{"formula": "triclinic In₃AlP₂AsSb", "sg": "P1", "case": "[010] axis strained uniaxially by +2%", "xc": "HISS", "theoretical band gap [eV]": 1.5}